formula  system  method  remark  ΔH$_{rxn}$(298 K) [eV]
the reaction NiCl2(g) + 1/4 Si2H6(g) → Ni(s) + 1/2 SiCl4(g) + 3/4 H2(g)  -  ωB97M(2) with measured sublimation enthalpies  the same calculation in ωB97M-V missed its lab check  -2.66
reaction Ni(CH2CHCH2)2(g) + 3 SiH3Cl(g) → NiSi2(s) + SiCl3CH2CHCH2(g) + CH3CHCH2(g) + 4 H2(g)  -  ωB97M-V with measured sublimation enthalpies and rev-vdW-DF2's formation energy of the solid  this method missed its lab check  -3.87
the reaction NiCp2(g) + 3 SiH2Cl2(g) → NiSi(s) + 2 CpH(g) + 2 SiHCl3(g) + H2(g)  -  ωB97M-V with measured sublimation enthalpies and rev-vdW-DF2's formation energy of the solid  this method missed its lab check  -2.03
reaction 5 TiCpCl3(g) + 3 SiCl4(g) + 16 H2(g) → Ti5Si3(s) + 5 CpH(g) + 27 HCl(g)  -  CCSD(T) with measured sublimation enthalpies and rev-vdW-DF2's formation energy of the solid  -  25.30
reaction Ir(CH2CHCH2)3(g) + 21/2 O2(g) → Ir(s) + 9 CO2(g) + 9/2 H2(g) + 3 H2O(g)  -  CCSD(T) with measured sublimation enthalpies  -  -46.30
reaction TiF4(g) + 3 SiH4(g) → TiSi2(s) + SiF4(g) + 6 H2(g)  -  ωB97M-V with measured sublimation enthalpies and rev-vdW-DF2's formation energy of the solid  this method missed its lab check  -2.50
reaction Pt(CH3)3Cp(g) + 8 NH3(g) → Pt(s) + 8 HCN(g) + 15 H2(g)  -  CCSD(T) with measured sublimation enthalpies  -  12.34
reaction 1/2 [Cu(Me-amd)]2(g) + 1/2 AlI3(g) → Cu(s) + 1/2 AlI(g) + CH3CHNCH3(g) + HCN(g) + HI(g)  Me-amd: N,N'-dimethylacetamidinate  ωB97M(2) with measured sublimation enthalpies  the same calculation in ωB97M-V missed its lab check  3.01
reaction Sc(N(CH3)2)3(g) + SiH3Cl(g) → ScSi(s) + 3 CH3NCH2(g) + 5/2 H2(g) + HCl(g)  -  ωB97M(2) with measured sublimation enthalpies and rev-vdW-DF2's formation energy of the solid  the same calculation in ωB97M-V missed its lab check  2.85
reaction IrCp(CO)2(g) + 15/7 AlH(CH3)2(g) → IrAl(s) + 8/7 AlCp(g) + 2 CO(g) + 25/7 CH4(g)  -  ωB97M(2) with measured sublimation enthalpies and rev-vdW-DF2's formation energy of the solid  the same calculation in ωB97M-V missed its lab check  -2.19
reaction MoCp2Cl2(g) + 6 HCHO(g) → Mo(s) + 5 C2H2(g) + 6 CO(g) + 5 H2(g) + 2 HCl(g)  -  ωB97M(2) with measured sublimation enthalpies  the same calculation in ωB97M-V missed its lab check  10.54
reaction Ru(EtCp)(dmpd)(g) + CH3OH(g) → Ru(s) + Hdmpd(g) + EtCpH(g) + HCHO(g)  EtCpH: 1-ethylcyclopentadiene, Hdmpd: 2,4-dimethyl-1,3-pentadiene, dmpd: 2,4-dimethylpentadienyl  CCSD(T) with measured sublimation enthalpies  -  0.74
reaction 2 Ni(PF3)4(g) + 3 Al(C2H5)3(g) → Ni2Al3(s) + 8 PF3(g) + 9 C2H4(g) + 9/2 H2(g)  -  ωB97M-V with measured sublimation enthalpies and rev-vdW-DF2's formation energy of the solid  this method missed its lab check  6.54
the reaction Ru(EtCp)2(g) + Al(CH3)3(g) → RuAl(s) + 14/3 CH3CCH(g) + 11/12 C2H4(g) + 7/6 CH4(g)  -  ωB97M-V with measured sublimation enthalpies and rev-vdW-DF2's formation energy of the solid  this method missed its lab check  6.90
reaction Co(tmeda)Cl2(g) + 4/21 O3(g) → Co(s) + 6/7 tmeda(g) + 2/7 HCN(g) + 4/7 CO(g) + 2 HCl(g)  tmeda: tetramethylethylenediamine  ωB97M-V with measured sublimation enthalpies  this method missed its lab check  0.81
balanced reaction MoO$_2$Br$_2$(g) + 5/2 SiH$_4$(g) → MoSi$_2$(s) + 1/2 SiBr$_4$(g) + 3 H$_2$(g) + 2 H$_2$O(g)  -  CCSD(T) with measured sublimation enthalpies and rev-vdW-DF2's formation energy of the solid  -  -3.98
the reaction RhF6(g) + 3/2 N2H4(g) → Rh(s) + 3/2 N2(g) + 6 HF(g)  -  CCSD(T) with measured sublimation enthalpies  -  -12.21
the reaction TiI4(g) + 1/2 Si2Cl6(g) + 7/2 H2(g) → TiSi(s) + 3 HCl(g) + 4 HI(g)  -  ωB97M(2) with measured sublimation enthalpies and rev-vdW-DF2's formation energy of the solid  the same calculation in ωB97M-V missed its lab check  4.70
the reaction WF6(g) + 3 HCHO(g) → W(s) + 3 CO(g) + 6 HF(g)  -  CCSD(T) with measured sublimation enthalpies  -  1.70
the reaction 5 Mo(C6H6)2(g) + 3 SiH4(g) → Mo5Si3(s) + 10 C6H6(g) + 6 H2(g)  -  ωB97M-V with measured sublimation enthalpies and rev-vdW-DF2's formation energy of the solid  this method missed its lab check  -14.33
reaction 2 Ni(dmap)2(g) + SiHCl3(g) + H2(g) → Ni2Si(s) + 2 Hdmap(g) + 2 CH3N(CH3)CH2C(CH3)O(g) + 3 HCl(g)  Hdmap: 1-dimethylamino-2-propanol, dmap: 1-dimethylamino-2-propoxide  CCSD(T) with measured sublimation enthalpies and rev-vdW-DF2's formation energy of the solid  -  1.85
reaction Co(acac)2(g) + Si2H6(g) → CoSi2(s) + 2 CH3CCH(g) + 2 HCHO(g) + 2 CO(g) + 4 H2(g)  acac: acetylacetonate  ωB97M(2) with measured sublimation enthalpies and rev-vdW-DF2's formation energy of the solid  the same calculation in ωB97M-V missed its lab check  5.37
gas–solid reaction PtF$_6$(g) + 5/2 SiH$_4$(g) → PtSi(s) + 3/2 SiF$_4$(g) + 5 H$_2$(g), written per PtF$_6$ molecule  -  CCSD(T) with measured sublimation enthalpies and rev-vdW-DF2's formation energy of the solid  -  -21.37
W(CO)$_6$(g) + 2 SiH$_3$N(CH$_3$)$_2$(g) → WSi$_2$(s) + 2 HN(CH$_3$)$_2$(g) + 6 CO(g) + 2 H$_2$(g)  -  CCSD(T) with measured sublimation enthalpies and rev-vdW-DF2's formation energy of the solid  -  1.90